Simulation summary

monoclinic TiMoReS6 in #8, two-dimensional crystal, 1 layer / r2SCAN+D3(BJ) / cleavage energy 0.46 J m-2
HBiSe2O6 in Cmc21, sheet, 1 layer / r2SCAN+D3(BJ) / cleavage energy 0.15 J m-2
rhombohedral CrSb3S8 in #166, two-dimensional crystal, 1 layer / r2SCAN+rVV10 / cleavage energy 0.29 J m-2
ZrSn2PtSe8 in C2, sheet, 2 layers / rVV10 / cleavage energy 0.39 J m-2
rhombohedral Ta3CSe3 in #148, two-dimensional crystal, 1 layer / r2SCAN+D3(BJ) / cleavage energy 0.53 J m-2
rhombohedral NiI3 in #148, two-dimensional crystal, 1 layer / rVV10 / cleavage energy 0.35 J m-2
monoclinic AlPS4 in #12, two-dimensional crystal, 1 layer / rVV10 / cleavage energy 0.33 J m-2
orthorhombic TlCrO2Cl2 in #25, two-dimensional crystal, 1 layer / LDA / cleavage energy 0.19 J m-2
trigonal AgGaP2Se6 in #163, two-dimensional crystal, 1 layer / PET-OMat-S+D3(BJ) (machine-learned potential) / cleavage energy 0.32 J m-2
ZrSnTe4 in Cmc21, sheet, 1 layer / rev-vdW-DF2 / cleavage energy 0.36 J m-2
trigonal ZnB2C8N8 in #164, two-dimensional crystal, 2 layers / rev-vdW-DF2 / cleavage energy 0.42 J m-2
FeRhSe2 in P-4m2, sheet, 1 layer / rVV10 / cleavage energy 0.50 J m-2